Calculated properties

Compound, System, Theory, Remark, Result
bare W(110), "reaction [C3H4F3S]* + HfCl4 → Cl* + [C3H4F3S]HfCl3 at a full inhibitor layer of CF3C2H4SH (bound by CF3C2H4SH → C3H4SF3* + ½ H2; 6.1 per nm²), 1.48 nm² cell, gas at 10 Pa", transition-state theory on r2SCAN+rVV10, "not checked against measurements; a structure isn't fully relaxed; from a constrained structure, not a true saddle; with estimated vibrations", "log₁₀ of the Arrhenius prefactor for the surface reaction starting from the adsorbed state, in s⁻¹, at 250 °C 11.3; log10 of the surface reaction rate constant relative to the adsorbed state, k in s⁻¹, T = 250 °C -33.4"
pristine TiC(100), "tricarbonyl(trimethylenemethane)ruthenium adsorbed on a full inhibitor layer of butanethiol (bound by BuSH → C4H9S* + H*; 2.5 per nm²), less one molecule per cell,, 1.21 nm² supercell", transition-state theory on r2SCAN+rVV10, not checked against measurements; with estimated vibrations, "Arrhenius activation energy for molecular desorption (250 °C) 1.56 eV; log10 of the attempt frequency for molecular desorption in s⁻¹ at 250 °C 19.9; log10[k_des,mol (s⁻¹)] at 150 °C 1.3; log10[k_des,mol (s⁻¹)] at 250 °C 4.8; log10[k_des,mol (s⁻¹)] at 350 °C 7.3"